DFT results

## TiO2/SnO2 superlattice (anatase structure, (001) orientation), 2 and 2 cation planes in turn, stress-free, space group Pmma
r²SCAN+rVV10 results
remark: not checked against measurements
mean bond length of Sn: 2.036 Å
shortest bond of Sn: 1.995 Å
effective coordination number of Sn: 5.9
largest displacement of Sn from its ideal site: 0.06 Å
mean bond length of Ti: 1.968 Å
shortest bond of Ti: 1.922 Å